Computed values

crystal, system, functional, remark, result
clean Ge(001)-2×1, "reaction BH3(g) → BH2* + H* (dissociative adsorption; BH2 goes to the Sn atom and H to the Ge atom) at the two atoms of one dimer (bare Ge and bare Sn), 2.56 nm² cell", r2SCAN+rVV10, this method missed its lab check on barriers, relative energy of the transition state (zero = separated reactants) -0.98 eV; reverse activation energy 0.24 eV
gaseous Ti(SiMe3)Cl3, name: trichloro(trimethylsilyl)titanium, ωB97M-V//ωB97X-D3(BJ), -, contribution of titanium 3d atomic orbitals to the molecular orbital holding the excess electron in the relaxed anion 83 %; contribution of chlorine 3p atomic orbitals to the molecular orbital holding the excess electron in the relaxed anion 10 %; proportion of the additional electron's orbital in the relaxed negative ion not described by the free atoms' occupied shells 6 %; excess-electron orbital RMS radius (optimised anion) 1.2 Å
rutile phase of TiO2, "(110) film clamped to the lattice of SnO2, space group Ima2, the ideal rutile cell's axes a ≤ b, single domain at 0 K and fixed strain", r2SCAN+rVV10 with PBEsol's Born charges and ε∞, "this method missed its lab check; the cell is polar, so this may be a frozen ferroelectric's response; undoped rutile TiO2 comes out much too soft", mean zero-frequency dielectric permittivity ε(0) 83.9; static dielectric constant perpendicular to the film 43.8; static relative permittivity along the a axis 81.6; static κ along the b axis 81.6; static dielectric tensor component εcc 88.5
aqueous-phase ring-opening Si–O cleavage by HF at the SiF2-O linkage of SiF2O(SiH2O) (a cluster model of strained SiO2), "plus 3 explicit H2O, etchant conc. 1 M, proceeding associatively", ωB97M-V/SMD//B3LYP-D4, "this method missed its lab check; rough, as its top isn't a saddle", gas-phase electronic energy term in the Gibbs free energy barrier ΔG‡ at 25 °C -22.3 kJ/mol; continuum solvation contribution to ΔG‡ at 25 °C 6.9 kJ/mol; zero-point energy contribution to the Gibbs free energy of activation at 25 °C 2.6 kJ/mol; thermal enthalpy part of the Gibbs energy barrier at 25 °C 2.7 kJ/mol; contribution of the entropy of activation to ΔG‡ at 25 °C (−TΔS‡) 43.1 kJ/mol